Relaxed structures from a DFT study of interstitial As at the perfect 60° dislocation in Si (Fd-3m)

They can include metastable forms and reference structures, such as a clean host or a free molecule. Learned potentials proposed many of the starting structures, and made any amorphous part.

The defect in the dipole's cell (AsSi576, charge +1), relaxed in r2SCAN:
577
Lattice="18.2425 -18.9558 -1.0481 21.6862 18.9558 0.6063 0 0 15.3992" pbc="T T T"
Si 23.887 -0.408 -0.21
Si 26.043 0.45 -0.234
Si 17.627 -2.758 -0.069
Si 19.835 -16.198 0.02
Si 22.118 -15.402 0.027
Si 20.044 -6.722 0.048
Si 22.254 -5.929 0.042
Si 15.477 -3.589 0.004
Si 22.096 -3.564 -0.044
Si 24.305 -2.753 -0.028
Si 15.485 -15.418 0.072
Si 15.639 -13.069 0.146
Si 22.278 -13.034 0.074
Si 24.551 -12.274 0.11
Si 17.845 -12.244 0.094
Si 17.889 -9.885 0.111
Si 24.591 -9.881 0.104
Si 20.1 -9.085 0.082
Si 26.834 -6.66 0.108
Si 15.644 -5.939 0.087
Si 29.077 -3.317 0.113
Si 11.296 -3.175 0.144
Si 13.546 -9.128 0.186
Si 26.847 -9.084 0.159
Si 13.502 -6.814 0.15
Si 29.087 -5.77 0.167
Si 10.892 -0.926 0.329
Si 11.35 -9.851 0.359
Si 31.512 -2.615 0.351
Si 9.125 -6.139 0.487
Si 38.833 -0.423 0.539
Si 34.485 0.432 0.514
Si 6.909 -6.778 0.612
Si 9.141 -3.853 0.59
Si 32.208 -0.311 0.56
Si 34.95 2.757 0.745
Si 4.989 -2.75 0.761
Si 33.035 6.806 0.912
Si 5.435 -0.414 0.973
Si 7.709 0.31 1.038
Si 1.171 0.414 0.986
Si 8.403 2.618 1.132
Si 30.779 4.014 1.069
Si 30.803 6.267 1.1
Si 28.597 9.874 1.155
Si 28.682 3.137 1.339
Si 10.845 3.287 1.336
Si 10.843 5.738 1.29
Si 13.097 6.629 1.35
Si 26.47 6.765 1.273
Si 13.086 9.054 1.303
Si 26.413 9.096 1.276
Si 15.374 12.276 1.348
Si 24.301 13.065 1.344
Si 29.254 0.914 1.446
Si 17.683 5.912 1.419
Si 24.311 5.924 1.378
Si 19.895 6.709 1.417
Si 19.839 9.073 1.39
Si 15.337 9.872 1.355
Si 22.051 9.875 1.368
Si 22.094 12.235 1.39
Si 17.652 13.036 1.396
Si 17.807 15.411 1.44
Si 24.455 15.417 1.418
Si 15.631 2.726 1.485
Si 22.324 2.741 1.515
Si 17.841 3.547 1.501
Si 24.476 3.573 1.451
Si 20.108 16.195 1.468
Si 16.117 0.39 1.65
Si 13.977 -0.452 1.668
Si 20.549 -0.415 1.697
Si 27.287 -0.288 1.705
Si 22.73 0.398 1.687
Si 18.752 -3.566 1.873
Si 25.544 -3.501 1.925
Si 14.376 -2.801 1.922
Si 20.935 -2.762 1.856
Si 16.521 -16.232 1.977
Si 18.759 -15.398 1.951
Si 18.93 -13.037 2.007
Si 21.17 -12.238 1.998
Si 21.219 -9.87 2.005
Si 16.8 -9.088 2.041
Si 23.457 -9.082 2.018
Si 16.737 -6.736 2.013
Si 23.418 -6.702 1.977
Si 18.921 -5.925 1.964
Si 25.654 -5.887 2.01
Si 12.362 -3.896 2.05
Si 27.792 -2.618 1.978
Si 14.591 -12.244 2.082
Si 14.618 -9.909 2.105
Si 27.974 -9.927 2.102
Si 30.225 -6.626 2.119
Si 12.436 -6.176 2.128
Si 32.513 -5.88 2.233
Si 10.237 -9.142 2.321
Si 32.636 -3.492 2.269
Si 34.98 -2.753 2.34
Si 10.23 -6.845 2.376
Si 35.491 -0.421 2.434
Si 8.122 -2.948 2.549
Si 37.768 0.386 2.458
Si 31.326 0.704 2.504
Si 5.864 -5.968 2.564
Si 5.936 -3.64 2.657
Si 33.993 3.647 2.697
Si 10.846 -0.891 2.773
Si 31.802 2.978 2.841
Si 34.075 5.972 2.8
Si 2.202 -0.4 2.91
Si 4.487 0.404 2.944
Si 8.568 -0.667 2.959
Si 4.959 2.741 3
Si 7.304 3.463 3.06
Si 7.423 5.853 3.091
Si 29.696 6.904 3.052
Si 29.687 9.191 3.082
Si 27.542 6.076 3.226
Si 9.711 6.594 3.191
Si 11.962 9.896 3.208
Si 25.321 9.914 3.199
Si 25.347 12.246 3.248
Si 12.153 2.625 3.315
Si 27.619 3.759 3.307
Si 14.29 5.875 3.294
Si 21.018 5.915 3.347
Si 16.523 6.694 3.328
Si 23.205 6.723 3.303
Si 16.48 9.076 3.29
Si 23.142 9.078 3.286
Si 18.718 9.866 3.31
Si 18.764 12.238 3.32
Si 21.008 13.03 3.324
Si 19.007 2.749 3.446
Si 25.557 2.789 3.402
Si 14.401 3.493 3.372
Si 21.196 3.556 3.427
Si 21.18 15.392 3.385
Si 23.428 16.221 3.369
Si 12.693 0.308 3.496
Si 17.227 -0.42 3.614
Si 23.928 -0.396 3.633
Si 19.393 0.401 3.596
Si 26.099 0.473 3.605
Si 15.486 -3.595 3.848
Si 22.105 -3.557 3.799
Si 17.632 -2.763 3.786
Si 24.32 -2.744 3.814
Si 19.822 -16.198 3.867
Si 15.486 -15.424 3.92
Si 22.106 -15.396 3.874
Si 22.273 -13.03 3.921
Si 17.848 -12.246 3.943
Si 20.103 -9.084 3.929
Si 20.048 -6.719 3.892
Si 15.64 -5.949 3.942
Si 22.261 -5.924 3.887
Si 11.219 -2.989 3.859
Si 15.641 -13.069 3.986
Si 24.547 -12.269 3.956
Si 17.891 -9.886 3.958
Si 24.592 -9.877 3.95
Si 26.849 -9.081 4.006
Si 26.838 -6.655 3.957
Si 29.091 -5.769 4.016
Si 29.089 -3.318 3.961
Si 13.548 -9.17 4.061
Si 13.512 -6.861 4.054
Si 11.341 -9.886 4.211
Si 31.522 -2.648 4.191
Si 9.134 -6.084 4.328
Si 32.185 -0.337 4.349
Si 9.134 -3.787 4.417
Si 38.8 -0.428 4.374
Si 34.477 0.409 4.374
Si 6.92 -6.741 4.473
Si 5.01 -2.748 4.626
Si 34.952 2.743 4.58
Si 1.132 0.417 4.822
Si 30.826 3.81 4.827
Si 33.026 6.764 4.757
Si 5.542 -0.425 4.863
Si 30.814 6.104 4.902
Si 7.884 0.289 4.977
Si 8.438 2.624 4.992
Si 28.597 9.909 5.031
Si 10.851 5.743 5.143
Si 26.422 6.88 5.114
Si 26.39 9.185 5.124
Si 28.715 3.016 5.231
Si 10.862 3.295 5.194
Si 24.302 5.943 5.233
Si 13.101 6.631 5.2
Si 13.089 9.055 5.152
Si 19.834 9.077 5.238
Si 15.346 9.853 5.211
Si 22.049 9.877 5.217
Si 15.391 12.243 5.208
Si 22.092 12.239 5.242
Si 24.305 13.057 5.199
Si 15.616 2.725 5.328
Si 17.831 3.542 5.346
Si 24.469 3.588 5.323
Si 17.676 5.911 5.267
Si 19.89 6.709 5.266
Si 17.661 13.017 5.255
Si 17.83 15.384 5.307
Si 24.467 15.413 5.278
Si 20.112 16.186 5.323
Si 22.315 2.753 5.372
Si 13.845 -0.5 5.489
Si 20.55 -0.413 5.53
Si 16.012 0.377 5.482
Si 22.716 0.408 5.507
Si 27.213 -0.345 5.597
Si 18.756 -3.57 5.722
Si 20.938 -2.761 5.7
Si 16.516 -16.23 5.832
Si 18.757 -15.401 5.806
Si 23.41 -6.711 5.826
Si 18.927 -5.929 5.812
Si 12.29 -3.731 5.811
Si 25.529 -3.519 5.773
Si 14.377 -2.807 5.76
Si 27.775 -2.653 5.824
Si 18.928 -13.041 5.86
Si 14.598 -12.269 5.933
Si 21.168 -12.242 5.85
Si 21.215 -9.875 5.855
Si 27.973 -9.926 5.95
Si 16.801 -9.092 5.89
Si 23.453 -9.09 5.867
Si 16.744 -6.737 5.862
Si 12.386 -6.055 5.943
Si 25.644 -5.901 5.86
Si 14.629 -9.943 5.963
Si 30.225 -6.629 5.968
Si 32.517 -5.898 6.078
Si 32.643 -3.516 6.109
Si 10.242 -9.13 6.157
Si 10.219 -6.829 6.214
Si 34.984 -2.762 6.191
Si 29.058 0.897 6.228
Si 35.499 -0.428 6.29
Si 37.775 0.385 6.315
Si 31.361 0.652 6.251
Si 5.874 -5.943 6.424
Si 8.182 -2.944 6.425
Si 5.977 -3.617 6.523
Si 34.005 3.629 6.539
Si 34.077 5.956 6.648
Si 2.172 -0.399 6.73
Si 4.441 0.415 6.748
Si 31.821 2.921 6.697
Si 4.955 2.746 6.838
Si 8.772 -0.723 6.918
Si 7.302 3.477 6.898
Si 7.42 5.862 6.934
Si 29.732 6.821 6.866
Si 29.715 9.132 6.912
Si 27.505 6.197 7.037
Si 9.71 6.598 7.038
Si 27.608 3.924 7.055
Si 14.288 5.864 7.146
Si 16.481 9.065 7.148
Si 23.138 9.086 7.138
Si 11.962 9.894 7.057
Si 25.316 9.925 7.078
Si 25.354 12.258 7.113
Si 12.157 2.591 7.174
Si 25.597 2.788 7.246
Si 14.399 3.48 7.226
Si 21.012 5.918 7.198
Si 16.522 6.684 7.183
Si 23.197 6.731 7.157
Si 18.718 9.858 7.167
Si 18.764 12.228 7.182
Si 21.004 13.026 7.179
Si 21.171 15.388 7.242
Si 23.413 16.218 7.216
Si 18.993 2.748 7.293
Si 21.177 3.556 7.277
Si 17.216 -0.419 7.428
Si 12.757 0.279 7.42
Si 19.39 0.4 7.425
Si 25.943 0.422 7.44
Si 23.8 -0.408 7.475
Si 22.092 -3.565 7.646
Si 17.624 -2.76 7.628
Si 19.832 -16.2 7.717
Si 22.115 -15.403 7.725
Si 20.041 -6.724 7.743
Si 22.251 -5.931 7.736
Si 15.474 -3.594 7.702
Si 24.297 -2.746 7.656
Si 15.48 -15.426 7.78
Si 15.635 -13.075 7.846
Si 22.276 -13.036 7.772
Si 24.549 -12.277 7.808
Si 17.842 -12.248 7.794
Si 17.886 -9.889 7.809
Si 24.59 -9.884 7.801
Si 20.098 -9.087 7.779
Si 13.498 -6.825 7.848
Si 26.831 -6.665 7.805
Si 15.64 -5.945 7.785
Si 29.073 -3.329 7.807
Si 11.297 -3.174 7.844
Si 13.542 -9.142 7.881
Si 26.846 -9.088 7.856
Si 29.083 -5.781 7.865
Si 31.512 -2.677 8.012
Si 10.895 -0.926 8.03
Si 11.341 -9.866 8.053
Si 32.219 -0.389 8.114
Si 9.125 -6.135 8.189
Si 38.823 -0.426 8.228
Si 34.483 0.404 8.229
Si 6.912 -6.779 8.312
Si 9.141 -3.85 8.291
Si 34.941 2.738 8.437
Si 4.984 -2.742 8.463
Si 28.897 0.955 8.608
Si 33.035 6.786 8.593
Si 5.435 -0.409 8.672
Si 7.71 0.311 8.738
Si 1.165 0.411 8.681
Si 30.876 3.757 8.707
Si 8.403 2.617 8.83
Si 30.848 6.066 8.765
Si 28.597 9.871 8.854
Si 28.656 3.193 8.969
Si 10.846 3.284 9.034
Si 10.843 5.734 8.986
Si 13.097 6.623 9.047
Si 26.427 6.839 9.005
Si 13.086 9.045 9
Si 26.392 9.151 8.993
Si 24.458 3.578 9.147
Si 17.68 5.911 9.122
Si 24.295 5.934 9.079
Si 19.891 6.708 9.121
Si 19.836 9.073 9.093
Si 15.341 9.851 9.066
Si 22.047 9.876 9.072
Si 15.382 12.245 9.067
Si 22.091 12.237 9.094
Si 17.655 13.018 9.112
Si 24.298 13.063 9.053
Si 24.453 15.416 9.123
Si 15.627 2.724 9.184
Si 22.305 2.746 9.212
Si 17.836 3.546 9.202
Si 17.811 15.389 9.174
Si 20.106 16.189 9.185
Si 13.98 -0.455 9.369
Si 20.517 -0.418 9.397
Si 27.147 -0.325 9.39
Si 16.12 0.388 9.352
Si 22.687 0.4 9.387
Si 18.748 -3.57 9.57
Si 25.512 -3.517 9.612
Si 14.376 -2.805 9.623
Si 20.931 -2.764 9.551
Si 16.522 -16.223 9.684
Si 18.762 -15.397 9.65
Si 18.929 -13.035 9.708
Si 21.168 -12.241 9.697
Si 21.213 -9.874 9.703
Si 16.792 -9.096 9.739
Si 23.45 -9.092 9.715
Si 16.732 -6.743 9.711
Si 23.404 -6.713 9.672
Si 18.917 -5.93 9.661
Si 25.635 -5.906 9.703
Si 12.363 -3.902 9.748
Si 27.75 -2.647 9.659
Si 30.912 0.635 9.711
Si 14.573 -12.261 9.779
Si 14.606 -9.923 9.802
Si 27.966 -9.941 9.799
Si 30.208 -6.652 9.816
Si 12.434 -6.184 9.826
Si 32.496 -5.892 9.935
Si 10.238 -9.156 10.016
Si 32.579 -3.502 9.97
Si 10.229 -6.856 10.074
Si 34.946 -2.762 10.062
Si 35.514 -0.441 10.121
Si 8.122 -2.947 10.25
Si 37.785 0.387 10.16
Si 5.862 -5.962 10.258
Si 5.936 -3.636 10.353
Si 33.945 3.609 10.378
Si 10.847 -0.894 10.474
Si 34.044 5.942 10.493
Si 2.201 -0.401 10.606
Si 4.485 0.405 10.642
Si 8.569 -0.667 10.659
Si 4.958 2.74 10.698
Si 31.802 2.688 10.717
Si 29.725 6.829 10.697
Si 29.702 9.133 10.747
Si 7.303 3.459 10.758
Si 7.419 5.848 10.789
Si 27.613 3.773 10.944
Si 27.542 6.084 10.902
Si 9.709 6.585 10.888
Si 11.957 9.878 10.904
Si 25.315 9.921 10.93
Si 12.153 2.623 11.015
Si 14.289 5.872 10.995
Si 16.523 6.689 11.036
Si 23.198 6.723 11.01
Si 16.48 9.07 11.002
Si 23.139 9.078 10.989
Si 18.719 9.859 11.019
Si 18.767 12.228 11.033
Si 25.345 12.251 10.963
Si 21.009 13.027 11.031
Si 19.001 2.746 11.147
Si 25.552 2.786 11.083
Si 14.4 3.491 11.074
Si 21.186 3.554 11.129
Si 21.014 5.914 11.052
Si 21.185 15.388 11.093
Si 23.43 16.219 11.075
Si 12.694 0.306 11.197
Si 17.227 -0.423 11.321
Si 23.876 -0.405 11.326
Si 19.393 0.399 11.309
Si 26.031 0.459 11.305
Si 15.486 -3.599 11.548
Si 22.097 -3.561 11.498
Si 17.634 -2.766 11.487
Si 24.308 -2.75 11.513
Si 19.824 -16.198 11.565
Si 22.104 -15.401 11.573
Si 15.545 -15.329 11.625
Si 22.265 -13.039 11.621
Si 17.869 -12.213 11.644
Si 24.57 -9.904 11.65
Si 20.108 -9.074 11.629
Si 20.047 -6.714 11.591
Si 15.639 -5.953 11.642
Si 22.258 -5.926 11.586
Si 28.932 -3.493 11.647
Si 11.219 -2.994 11.557
Si 15.664 -13.004 11.694
Si 24.536 -12.288 11.655
Si 17.899 -9.865 11.659
Si 26.82 -9.127 11.704
Si 26.78 -6.726 11.653
Si 29.011 -5.884 11.711
Si 30.8 -0.537 11.664
Si 13.543 -9.177 11.762
Si 13.511 -6.867 11.754
Si 31.257 -2.813 11.834
Si 11.34 -9.9 11.909
Si 9.135 -6.092 12.025
Si 9.134 -3.794 12.115
Si 38.812 -0.43 12.074
Si 34.729 0.581 12.065
Si 6.922 -6.755 12.151
Si 5.013 -2.748 12.325
Si 35.03 2.889 12.305
As 32.478 0.896 12.432
Si 1.138 0.418 12.52
Si 30.802 3.819 12.548
Si 33.015 6.748 12.458
Si 5.541 -0.424 12.562
Si 30.801 6.108 12.6
Si 7.883 0.289 12.677
Si 8.437 2.624 12.693
Si 28.603 9.892 12.694
Si 28.736 2.897 12.761
Si 10.849 5.742 12.843
Si 26.451 6.824 12.835
Si 26.407 9.143 12.833
Si 10.861 3.294 12.895
Si 24.31 5.935 12.928
Si 13.1 6.629 12.901
Si 13.086 9.052 12.854
Si 19.837 9.07 12.944
Si 15.338 9.861 12.917
Si 22.05 9.873 12.922
Si 22.096 12.235 12.945
Si 15.379 12.258 12.915
Si 24.307 13.06 12.909
Si 29.248 0.603 13.02
Si 15.616 2.723 13.031
Si 24.465 3.58 13.009
Si 17.677 5.907 12.973
Si 19.891 6.705 12.972
Si 17.654 13.019 12.958
Si 17.821 15.387 13.011
Si 24.472 15.415 12.983
Si 20.108 16.186 13.024
Si 22.316 2.745 13.067
Si 17.833 3.539 13.051
Si 13.845 -0.502 13.191
Si 20.563 -0.415 13.246
Si 16.012 0.376 13.187
Si 22.734 0.402 13.232
Si 27.179 -0.368 13.272
Si 18.757 -3.572 13.426
Si 20.941 -2.764 13.406
Si 16.531 -16.217 13.53
Si 18.768 -15.395 13.505
Si 23.398 -6.721 13.529
Si 18.926 -5.931 13.514
Si 12.288 -3.734 13.511
Si 25.5 -3.544 13.481
Si 14.377 -2.809 13.46
Si 27.731 -2.686 13.532
Si 18.932 -13.034 13.56
Si 14.569 -12.279 13.644
Si 21.169 -12.243 13.551
Si 21.212 -9.876 13.557
Si 16.794 -9.096 13.593
Si 23.448 -9.099 13.569
Si 16.741 -6.74 13.564
Si 12.384 -6.059 13.642
Si 25.628 -5.922 13.562
Si 14.617 -9.949 13.668
Si 27.968 -9.931 13.652
Si 30.209 -6.635 13.667
Si 32.49 -5.841 13.763
Si 32.572 -3.422 13.786
Si 10.237 -9.144 13.856
Si 10.218 -6.841 13.911
Si 34.951 -2.718 13.858
Si 35.542 -0.397 14.007
Si 37.81 0.395 14.018
Si 5.881 -5.956 14.112
Si 8.184 -2.948 14.123
Si 5.981 -3.627 14.217
Si 33.901 3.592 14.28
Si 2.174 -0.396 14.431
Si 4.442 0.414 14.449
Si 34.038 5.931 14.363
Si 4.955 2.745 14.539
Si 31.645 3.023 14.548
Si 8.77 -0.725 14.617
Si 7.302 3.475 14.599
Si 7.417 5.86 14.635
Si 29.716 6.855 14.553
Si 29.695 9.154 14.593
Si 27.673 3.698 14.728
Si 27.561 6.025 14.713
Si 9.708 6.595 14.74
Si 14.286 5.866 14.848
Si 16.478 9.069 14.847
Si 23.147 9.078 14.838
Si 11.959 9.891 14.76
Si 25.332 9.906 14.776
Si 25.363 12.244 14.813
Si 30.591 0.932 14.884
Si 12.156 2.592 14.875
Si 25.585 2.778 14.93
Si 14.399 3.482 14.927
Si 21.022 5.912 14.899
Si 16.52 6.687 14.884
Si 23.208 6.724 14.857
Si 18.717 9.859 14.866
Si 18.764 12.228 14.878
Si 21.005 13.026 14.876
Si 21.177 15.387 14.936
Si 23.416 16.223 14.914
Si 19.004 2.746 14.995
Si 21.189 3.552 14.979
Si 17.222 -0.417 15.132
Si 12.754 0.279 15.119
Si 19.399 0.399 15.134
